First-principles data

crystal & system & method & remark & activation barrier from the adsorbed reactant [eV] & reverse activation barrier from the separately adsorbed products [eV] \\
\hline
the reaction Ru(CH2CHCHCH2)* → Ru(CH2CHCHCH)* + H* on Ru(0001) precovered with 11.8 O per nm² & 1.02 nm² cell & RPBE//rev-vdW-DF2 & the barrier may be too high, as the path starts above the reactants' lowest state & 1.48 & 0.65 \\